compound	case	method	remark	net growth per cycle of ruthenium at a deposition temperature of 400 °C [atoms/nm²]
two-step thermal ALD cycle for Ru on Ru(10-11) (Ru(cymene)(chd) followed by N2H4)	doses: 10 Pa for 2 s then 100 Pa for 10 s, with 5 s purges, chd: 1,3-cyclohexadiene, cymene: p-cymene	a mean-field microkinetic model on optB88-vdW//rev-vdW-DF2 (worse than guessing on published processes)	this model missed its lab check; the model has no sink for the precursor's carbon, so any that stays limits growth; self-limited growth	0.33